{"formula": "Zr8CN", "sg": "Fm-3m", "xc": "DFT-r2SCAN", "lowest zone-center optical phonon frequency (negative if imaginary) [1/cm]": 72.12}
{"formula": "Nb2VMn3Al6", "sg": "Imm2, #44", "xc": "HISS", "theoretical band gap [eV]": 0.39}
{"formula": "CsTlIn2Cl4", "sg": "P2/m, #10", "xc": "PET-OMat-S (machine-learned potential)", "average volume per atom [Å³/atom]": 36.6}
{"formula": "ordered Ga0.25Al0.75N", "sg": "P-43m, #215", "case": "(001) plane strained biaxially by +1.5%, remaining dimensions unchanged", "xc": "DFT-r2SCAN", "strain-induced change in total energy [meV atom⁻¹]": 6.370, "average in-plane stress (tensile positive) [GPa]": 6.497}
{"formula": "ordered PbS0.5Se0.25Te0.25", "sg": "I-4m2, #119", "xc": "PET-OMAD-S (machine-learned potential)", "average volume per atom [Å³/atom]": 28.5}
{"formula": "CsAcS2", "sg": "R-3m, #166", "xc": "r²SCAN+D3(BJ)-ATM", "average volume per atom [Å³/atom]": 34.6}
{"formula": "ZnInGaSe3Te", "sg": "P1, #1", "xc": "DFT-PBEsol", "electron effective mass m* [m_0]": 0.12}
{"formula": "Co2PtNiSi2", "sg": "P-4m2", "xc": "PET-OMat-S (machine-learned potential)", "average volume per atom [Å³/atom]": 13.2}
{"formula": "NiAg7", "sg": "Fm-3m, #225", "xc": "LAK", "average DOS within approximately ±0.2 eV of the Fermi level [states/eV per atom]": 0.301}
{"formula": "Sr2SnO2S2", "sg": "C2/m, #12", "xc": "DFT-PBEsol", "average volume per atom [Å³/atom]": 19.5}
{"formula": "Au2InAg2Sb", "sg": "P-4m2", "xc": "r²SCAN+SOC", "average DOS within approximately ±0.2 eV of the Fermi level [states/eV per atom]": 0.319}
{"formula": "PbZn3S2Se2", "sg": "Pm", "xc": "HISS", "theoretical band gap [eV]": 2.04}